Computed values

ZB GaAs, vacancy-Se pair (V_Ga–Se_As), charge -1, spin 1/2, about Cs symmetry, nucleus: As with 4 Ga at 2.45 to 2.47 Å, 4.16 Å from the atom with the most spin, mean of 2 alike
functional: r²SCAN on HSE06 geometries
remark: probably depends on the cell's size; rough, as it's sensitive to the k-mesh
⁷⁵As NQCC: 9.74 MHz